Computed values

[hybrid DFT (HSE06)] Pb2SnCl6 (R-3m): theoretical smallest direct gap = 3.752 eV
[RS-DDH] rhombohedral aluminum carbide: theoretical smallest direct gap = 2.882 eV
[DD-RSH-CAM] monoclinic Cd2Ag2Cs2Te3Se (C2, #5): theoretical smallest direct gap = 2.132 eV
[DFT-PBEsol] monoclinic Zn3BeTe3S (Cm, #8): theoretical smallest direct gap = 1.555 eV
[TASK] rhombohedral LaRbSeTe (R3m, #160): theoretical smallest direct gap = 3.511 eV
[hybrid DFT (HSE06)] monoclinic calcium gallate (CaGa2O4) (P2_1/m, #11): theoretical smallest direct gap = 5.239 eV
[GW (G0W0 from HSE06)] trigonal In2ScN3 (P-3m1, #164), (0001)-plane biaxial strain: -1%: theoretical smallest direct gap = 2.320 eV
[DFT-PBEsol] orthorhombic bismuth metasilicate (Cmc2_1, #36), (100)-plane biaxial strain: -0.5%: theoretical smallest direct gap = 2.787 eV
[hybrid DFT (HSE06)] Ca2Ge (Fm-3m), -1.5% biaxial strain in the (001) plane: theoretical smallest direct gap = 0.967 eV
[DFT-PBEsol] cubic lithium hexafluorotantalate (LiTaF6) (Fm-3m, #225), same cell size and shape as LiVF6: theoretical smallest direct gap = 6.363 eV
[GW (G0W0 from r2SCAN)] tetragonal Zn2GeSiN4 (I-42m, #121), -3% uniaxial strain parallel to [001]: theoretical smallest direct gap = 3.461 eV
[hybrid DFT (HSE06)] KLiZnTe2 (I-4m2): theoretical smallest direct gap = 2.443 eV
[hybrid DFT (HSE06)] orthorhombic Mg2BaO3 (Immm, #71): theoretical smallest direct gap = 4.886 eV
[hybrid DFT (HSE06)] GaAl3As4 (P-43m), -3% biaxial strain in the (001) plane: theoretical smallest direct gap = 1.866 eV; vs experiment: unstrained Ga0.25Al0.75As (alloy, F-43m): smallest direct gap 2.42 eV (300 K, Schottky barrier photoresponse)
[PBEsol+D3(BJ)] rhombohedral carbon dioxide (CO2) (R-3m, #166), at 6 GPa: theoretical smallest direct gap = 6.715 eV
[hybrid DFT (HSE06)] RhVO4 (I41md): theoretical smallest direct gap = 1.385 eV